Formula & System & Method & Remark & N–Ru bond length to the surface [Å] & Height along the surface normal, measured from the adsorbate-free slab's topmost heavy atom [Å] \\
\hline
Ru(0001)-(1×1)-H with H in all fcc hollows & N atom (bonded to 3 Ru of the surface) of adsorbed atomic N, adsorbate coverage of 0.99 per nm² & r2SCAN+rVV10 & at best metastable, as a reacted form is lower; a bond of the surface opens & 1.95 & 1.3 \\